Calculated properties

* isolated system of one neutral manganese atom and one neutral iron atom, lowest-energy spin-unrestricted solution found: scalar-relativistic CCSD(T) (remark: less sure, as one determinant describes the pair poorly; unlike r2SCAN's) number of spin-up minus spin-down electrons with the atoms 1.4 Å apart 1
* an isolated pair of neutral N and La atoms, lowest electronic state found, spin-unrestricted: scalar-relativistic Hartree-Fock (remark: unlike r2SCAN's) number of spin-up minus spin-down electrons with the atoms 0.8 Å apart 0.00
* isolated system of one neutral arsenic atom and one neutral lanthanum atom, lowest-energy spin-unrestricted solution found: scalar-relativistic MP2 (remark: unlike r2SCAN's) number of spin-up minus spin-down electrons with the atoms 1.5 Å apart 0.00
* isolated system of one neutral krypton atom and one neutral molybdenum atom, lowest-energy spin-unrestricted solution found: scalar-relativistic r2SCAN number of spin-up minus spin-down electrons with the atoms 0.3 Å apart 2, number of spin-up minus spin-down electrons with the atoms 0.35 Å apart 0.00, number of spin-up minus spin-down electrons with the atoms 0.4 Å apart 0.00, number of spin-up minus spin-down electrons with the atoms 0.45 Å apart 0.00, number of spin-up minus spin-down electrons with the atoms 0.5 Å apart 2, number of spin-up minus spin-down electrons with the atoms 0.6 Å apart 2
* isolated system of one neutral nickel atom and one neutral palladium atom, lowest-energy spin-unrestricted solution found: scalar-relativistic Hartree-Fock (remark: unlike r2SCAN's) number of spin-up minus spin-down electrons with the atoms 0.6 Å apart 2, number of spin-up minus spin-down electrons with the atoms 0.7 Å apart 2, number of spin-up minus spin-down electrons with the atoms 0.8 Å apart 2, number of spin-up minus spin-down electrons with the atoms 0.9 Å apart 2, number of spin-up minus spin-down electrons with the atoms 1 Å apart 2, number of spin-up minus spin-down electrons with the atoms 1.4 Å apart 2
* isolated system of one neutral manganese atom and one neutral cadmium atom, lowest-energy spin-unrestricted solution found: scalar-relativistic LDA (remark: unlike r2SCAN's) number of spin-up minus spin-down electrons with the atoms 0.7 Å apart 1, number of spin-up minus spin-down electrons with the atoms 0.8 Å apart 1, number of spin-up minus spin-down electrons with the atoms 0.9 Å apart 1, number of spin-up minus spin-down electrons with the atoms 1.3 Å apart 3, number of spin-up minus spin-down electrons with the atoms 1.5 Å apart 3, number of spin-up minus spin-down electrons with the atoms 1.6 Å apart 3
* an isolated pair of neutral Xe and Ta atoms, lowest electronic state found, spin-unrestricted: scalar-relativistic r2SCAN number of spin-up minus spin-down electrons with the atoms 0.4 Å apart 1, number of spin-up minus spin-down electrons with the atoms 0.45 Å apart 1, number of spin-up minus spin-down electrons with the atoms 0.6 Å apart 1, number of spin-up minus spin-down electrons with the atoms 0.7 Å apart 1, number of spin-up minus spin-down electrons with the atoms 0.8 Å apart 1, number of spin-up minus spin-down electrons with the atoms 0.9 Å apart 1
* an isolated pair of neutral S and Ir atoms, lowest electronic state found, spin-unrestricted: scalar-relativistic MP2 (remark: unlike r2SCAN's) number of spin-up minus spin-down electrons with the atoms 1.8 Å apart 1
* isolated system of one neutral lithium atom and one neutral sodium atom, lowest-energy spin-unrestricted solution found: scalar-relativistic r2SCAN number of spin-up minus spin-down electrons with the atoms 0.05 Å apart 2, number of spin-up minus spin-down electrons with the atoms 0.07 Å apart 2, number of spin-up minus spin-down electrons with the atoms 0.1 Å apart 0.00, number of spin-up minus spin-down electrons with the atoms 0.125 Å apart 0.00, number of spin-up minus spin-down electrons with the atoms 0.15 Å apart 0.00, number of spin-up minus spin-down electrons with the atoms 0.2 Å apart 2
* isolated system of one neutral boron atom and one neutral potassium atom, lowest-energy spin-unrestricted solution found: scalar-relativistic r2SCAN number of spin-up minus spin-down electrons with the atoms 0.7 Å apart 2, number of spin-up minus spin-down electrons with the atoms 0.8 Å apart 2, number of spin-up minus spin-down electrons with the atoms 0.9 Å apart 2, number of spin-up minus spin-down electrons with the atoms 1 Å apart 2, number of spin-up minus spin-down electrons with the atoms 1.1 Å apart 2, number of spin-up minus spin-down electrons with the atoms 1.2 Å apart 2
* isolated system of one neutral boron atom and one neutral vanadium atom, lowest-energy spin-unrestricted solution found: scalar-relativistic PBE0 (remark: unlike r2SCAN's) number of spin-up minus spin-down electrons with the atoms 0.4 Å apart 2, number of spin-up minus spin-down electrons with the atoms 0.45 Å apart 2, number of spin-up minus spin-down electrons with the atoms 0.5 Å apart 2, number of spin-up minus spin-down electrons with the atoms 0.6 Å apart 2, number of spin-up minus spin-down electrons with the atoms 0.7 Å apart 2, number of spin-up minus spin-down electrons with the atoms 0.8 Å apart 2
* isolated system of one neutral chlorine atom and one neutral xenon atom, lowest-energy spin-unrestricted solution found: scalar-relativistic r2SCAN (remark: spin-contaminated, so the true ground state's may differ) number of spin-up minus spin-down electrons with the atoms 0.25 Å apart 1
* an isolated pair of neutral Cr and Sr atoms, lowest electronic state found, spin-unrestricted: scalar-relativistic CCSD(T) (remark: unlike r2SCAN's) number of spin-up minus spin-down electrons with the atoms 1.2 Å apart 2, number of spin-up minus spin-down electrons with the atoms 1.3 Å apart 2, number of spin-up minus spin-down electrons with the atoms 1.4 Å apart 2, number of spin-up minus spin-down electrons with the atoms 1.6 Å apart 2, number of spin-up minus spin-down electrons with the atoms 2 Å apart 6, number of spin-up minus spin-down electrons with the atoms 2.2 Å apart 6
* isolated system of one neutral indium atom and one neutral cesium atom, lowest-energy spin-unrestricted solution found: scalar-relativistic PBE0 (remark: unlike r2SCAN's) number of spin-up minus spin-down electrons with the atoms 0.6 Å apart 2, number of spin-up minus spin-down electrons with the atoms 0.7 Å apart 4
* an isolated pair of neutral He and Li atoms, lowest electronic state found, spin-unrestricted: scalar-relativistic r2SCAN number of spin-up minus spin-down electrons with the atoms 2 Å apart 1, number of spin-up minus spin-down electrons with the atoms 2.2 Å apart 1, number of spin-up minus spin-down electrons with the atoms 2.4 Å apart 1, number of spin-up minus spin-down electrons with the atoms 2.6 Å apart 1, number of spin-up minus spin-down electrons with the atoms 2.8 Å apart 1, number of spin-up minus spin-down electrons with the atoms 3 Å apart 1
* an isolated pair of neutral Sb and Lu atoms, lowest electronic state found, spin-unrestricted: scalar-relativistic r2SCAN number of spin-up minus spin-down electrons with the atoms 0.4 Å apart 0.00, number of spin-up minus spin-down electrons with the atoms 0.45 Å apart 0.00, number of spin-up minus spin-down electrons with the atoms 0.5 Å apart 2, number of spin-up minus spin-down electrons with the atoms 0.6 Å apart 2, number of spin-up minus spin-down electrons with the atoms 0.7 Å apart 2, number of spin-up minus spin-down electrons with the atoms 0.8 Å apart 2